Calculated properties

hexagonal La2O3 (P-3m1), Y on La's site, charge -1, spin 1/2, about Cs symmetry, nucleus: La with 7 O at 2.37 to 2.90 Å, 3.73 Å from the atom with the most spin, mean of 2 alike | DD-PBE0 on HSE06 geometries (remark: hardly checked against measurements for such a metal; the defect's images may have set the spin's place; the orbital term is left out, and may be large; the isotropic part lacks core polarization) | A$_{iso}$(¹³⁹La): -11.0 MHz | anisotropic HF constant b of ¹³⁹La (defined by A∥ = a + 2b): 4.02 MHz